LiCeZnAs2 in P3m1
functional: r2SCAN shifted to the HSE06 gap
calculated blueshift of the absorption onset from the bandgap: 0.29 eV
E_onset (direct absorption, α = 10/μm): 2.44 eV
α_direct at λ = 589 nm: 1.1 per μm
ideal solar cell efficiency for a 0.5 μm thick absorber with direct absorption only: 21.8 %

Zn3MnFe8O16 in P-4m2
functional: r2SCAN+U shifted to the HSE06 gap
calculated blueshift of the absorption onset from the bandgap: 0.32 eV
E_onset (direct absorption, α = 10/μm): 3.09 eV
α_direct at λ = 589 nm: 0.00 per μm
ideal solar cell efficiency for a 0.5 μm thick absorber with direct absorption only: 9.5 %

Cs2K2OCl2 in I4/mmm
functional: r2SCAN+rVV10 shifted to the HSE06 gap
calculated blueshift of the absorption onset from the bandgap: 0.27 eV
E_onset (direct absorption, α = 10/μm): 4.25 eV
α_direct at λ = 589 nm: 0.00 per μm
ideal solar cell efficiency for a 0.5 μm thick absorber with direct absorption only: 6.2 %

In7Te10 in R32
functional: r2SCAN+rVV10 shifted to the HSE06 gap
calculated blueshift of the absorption onset from the bandgap: 0.08 eV
E_onset (direct absorption, α = 10/μm): 2.56 eV
α_direct at λ = 589 nm: 3.9 per μm
ideal solar cell efficiency for a 0.5 μm thick absorber with direct absorption only: 25.0 %

Zr2Ni2InBi in I-42d
functional: r2SCAN shifted to the HSE06 gap
calculated blueshift of the absorption onset from the bandgap: 0.24 eV
E_onset (direct absorption, α = 10/μm): 1.26 eV
α_direct at λ = 589 nm: 47 per μm
ideal solar cell efficiency for a 0.5 μm thick absorber with direct absorption only: 12.6 %

Mo3Te2Se7Br10 in P-1
functional: r2SCAN+rVV10 shifted to the HSE06 gap
calculated blueshift of the absorption onset from the bandgap: 0.09 eV
E_onset (direct absorption, α = 10/μm): 3.08 eV
α_direct at λ = 589 nm: 0.00 per μm
ideal solar cell efficiency for a 0.5 μm thick absorber with direct absorption only: 12.3 %

NpAm6O12 in R-3
functional: r2SCAN shifted to the HSE06 gap
calculated blueshift of the absorption onset from the bandgap: 0.05 eV
E_onset (direct absorption, α = 10/μm): 1.42 eV
α_direct at λ = 589 nm: 35 per μm
ideal solar cell efficiency for a 0.5 μm thick absorber with direct absorption only: 31.9 %

BaZnCm2S5 in I4/mcm
functional: r2SCAN shifted to the HSE06 gap
calculated blueshift of the absorption onset from the bandgap: 0.40 eV
E_onset (direct absorption, α = 10/μm): 3.27 eV
α_direct at λ = 589 nm: 0.00 per μm
ideal solar cell efficiency for a 0.5 μm thick absorber with direct absorption only: 8.5 %

Ba2ThCd2Sb4 in C2/m
functional: r2SCAN+rVV10 shifted to the HSE06 gap
calculated blueshift of the absorption onset from the bandgap: 0.31 eV
E_onset (direct absorption, α = 10/μm): 1.46 eV
α_direct at λ = 589 nm: 27 per μm
ideal solar cell efficiency for a 0.5 μm thick absorber with direct absorption only: 3.5 %

K4AgAt3 in Cmmm
functional: r2SCAN+rVV10 shifted to the HSE06 gap
calculated blueshift of the absorption onset from the bandgap: 0.01 eV
E_onset (direct absorption, α = 10/μm): 2.84 eV
α_direct at λ = 589 nm: 0.00 per μm
ideal solar cell efficiency for a 0.5 μm thick absorber with direct absorption only: 17.5 %

RbKP3 in Fmmm
functional: r2SCAN+rVV10 shifted to the HSE06 gap
calculated blueshift of the absorption onset from the bandgap: 0.37 eV
E_onset (direct absorption, α = 10/μm): 2.10 eV
α_direct at λ = 589 nm: 10 per μm
ideal solar cell efficiency for a 0.5 μm thick absorber with direct absorption only: 22.0 %

Ca4CrN4 in Pnma
functional: r2SCAN shifted to the HSE06 gap
calculated blueshift of the absorption onset from the bandgap: 0.19 eV
E_onset (direct absorption, α = 10/μm): 3.22 eV
α_direct at λ = 589 nm: 0.00 per μm
ideal solar cell efficiency for a 0.5 μm thick absorber with direct absorption only: 10.6 %

Gd5Ru2O12 in C2/m
functional: r2SCAN shifted to the HSE06 gap
calculated blueshift of the absorption onset from the bandgap: 0.12 eV
E_onset (direct absorption, α = 10/μm): 2.29 eV
α_direct at λ = 589 nm: 0.00 per μm
ideal solar cell efficiency for a 0.5 μm thick absorber with direct absorption only: 17.2 %

KCuSe in Cmcm
functional: r2SCAN+rVV10 shifted to the HSE06 gap
calculated blueshift of the absorption onset from the bandgap: 0.10 eV
E_onset (direct absorption, α = 10/μm): 2.69 eV
α_direct at λ = 589 nm: 0.00 per μm
ideal solar cell efficiency for a 0.5 μm thick absorber with direct absorption only: 9.7 %

CaPu4O12 in C2/m
functional: r2SCAN shifted to the HSE06 gap
calculated blueshift of the absorption onset from the bandgap: 0.01 eV
E_onset (direct absorption, α = 10/μm): 2.17 eV
α_direct at λ = 589 nm: 0.00 per μm
ideal solar cell efficiency for a 0.5 μm thick absorber with direct absorption only: 20.0 %

C16H11N5S2 in P-1
functional: r2SCAN+rVV10 shifted to the HSE06 gap
calculated blueshift of the absorption onset from the bandgap: 0.12 eV
E_onset (direct absorption, α = 10/μm): 2.92 eV
α_direct at λ = 589 nm: 0.00 per μm
ideal solar cell efficiency for a 0.5 μm thick absorber with direct absorption only: 6.6 %